DFT results

W₃TaSe₆Te₂ (Pmm2, #25) by PBE+D3(BJ) => E_f -0.47 eV/atom